DD-RSH-CAM run on zinc-blende BeSe, F at the Se position (FSe) finished: charge-state transition level (0/+) referenced to the VBM = 3.18 eV, charge-state transition level (0/+) under the CBM = 0.78 eV, charge-state transition level (-/0) referenced to the VBM = 3.38 eV, charge-state transition level (-/0) under the CBM = 0.58 eV
r²SCAN with HSE06 band edges run on CaAs2O6 (space group No. 162), F at the O position (FO) (remark: further charges may be stable) finished: charge-state transition level (-/+) referenced to the VBM = 4.48 eV, charge-state transition level (-/+) under the CBM = 1.23 eV
r²SCAN+rVV10 with HSE06 band edges run on BaMg2P2 (space group P-3m1), Mg vacancy finished: charge-state transition level (2-/-) referenced to the VBM = 0.76 eV, charge-state transition level (2-/-) under the CBM = 1.02 eV
r²SCAN+rVV10 with HSE06 band edges run on Na2CaP2S6·8H2O (space group No. 15), vacant H site (VH), site 8f at 0.14 0.5 0.8 finished: charge-state transition level (-/+) referenced to the VBM = 1.50 eV, charge-state transition level (-/+) under the CBM = 2.97 eV
r²SCAN with HSE06 band edges run on SnCd2SiP4 (space group No. 82), Al at the Sn position (AlSn) finished: charge-state transition level (0/+) referenced to the VBM = 0.01 eV, charge-state transition level (0/+) under the CBM = 1.94 eV, charge-state transition level (-/0) referenced to the VBM = 0.03 eV, charge-state transition level (-/0) under the CBM = 1.92 eV
r²SCAN with HSE06 band edges run on T-YTaO4 (space group I41/a), interstitial Ta (remark: further charges may be stable) finished: charge-state transition level (0/+) referenced to the VBM = 4.70 eV, charge-state transition level (0/+) under the CBM = 1.36 eV, charge-state transition level (-/0) referenced to the VBM = 4.94 eV, charge-state transition level (-/0) under the CBM = 1.11 eV
r²SCAN with HSE06 band edges run on bismuth scandium oxide Bi3ScO6 (space group No. 148), N at the O position (NO), site 18f at 0.02 0.17 0.88 (remark: further charges may be stable) finished: charge-state transition level (-/+) referenced to the VBM = 1.01 eV, charge-state transition level (-/+) under the CBM = 2.45 eV
HSE run on rubidium yttrium sulfide RbYS2 (space group No. 166), P at the S position (PS) (remark: further charges may be stable) finished: charge-state transition level (+/3+) referenced to the VBM = 0.62 eV, charge-state transition level (+/3+) under the CBM = 2.64 eV, charge-state transition level (0/+) referenced to the VBM = 1.09 eV, charge-state transition level (0/+) under the CBM = 2.18 eV, charge-state transition level (-/0) referenced to the VBM = 1.36 eV, charge-state transition level (-/0) under the CBM = 1.91 eV
HSE run on cesium lithium aluminum fluoride Cs2LiAl3F12 (space group No. 166), vacant Li site (VLi) (remark: further charges may be stable) finished: charge-state transition level (-/0) referenced to the VBM = 1.52 eV, charge-state transition level (-/0) under the CBM = 8.10 eV
r²SCAN with HSE06 band edges run on rubidium dysprosium oxide RbDyO2 (space group No. 166), Mg at the Dy position (MgDy) (remark: 4f levels left out) finished: charge-state transition level (-/0) referenced to the VBM = 1.18 eV, charge-state transition level (-/0) under the CBM = 3.89 eV
HSE run on TlLiHPO3 (space group No. 5), vacant Tl site (VTl) finished: charge-state transition level (2-/-) referenced to the VBM = 5.05 eV, charge-state transition level (2-/-) under the CBM = 0.09 eV
r²SCAN with HSE06 band edges run on chalcopyrite Ga0.5Al0.5As (space group No. 122), As self-interstitial (As_i) finished: charge-state transition level (0/+) referenced to the VBM = 0.79 eV, charge-state transition level (0/+) under the CBM = 1.29 eV, charge-state transition level (-/0) referenced to the VBM = 0.86 eV, charge-state transition level (-/0) under the CBM = 1.21 eV
HSE run on strontium terbium aluminum selenide Sr2TbAlSe5 (space group No. 36), vacant Se site (VSe), site 4a at 0 0.5 0.91 (remark: further charges may be stable; 4f levels left out) finished: charge-state transition level (0/2+) referenced to the VBM = 1.37 eV, charge-state transition level (0/2+) under the CBM = 1.09 eV
r²SCAN run on 2H-WS2 (space group No. 194), Mo-vacancy pair (MoW–VS) finished: charge-state transition level (-/0) referenced to the VBM = 0.71 eV
HSE run on ZrCaGeO5 (space group No. 2), N at the O position (NO), site 2i at 0.31 0.89 0.63 (remark: further charges may be stable) finished: charge-state transition level (2+/3+) referenced to the VBM = 1.54 eV, charge-state transition level (2+/3+) under the CBM = 4.12 eV, charge-state transition level (+/2+) referenced to the VBM = 1.99 eV, charge-state transition level (+/2+) under the CBM = 3.67 eV, charge-state transition level (0/+) referenced to the VBM = 2.24 eV, charge-state transition level (0/+) under the CBM = 3.42 eV
HSE run on silver zinc gallium oxide AgZn2GaO4 (space group No. 121), Ga on the Zn site (GaZn) (remark: further charges may be stable) finished: charge-state transition level (0/+) referenced to the VBM = 1.62 eV, charge-state transition level (0/+) under the CBM = 0.03 eV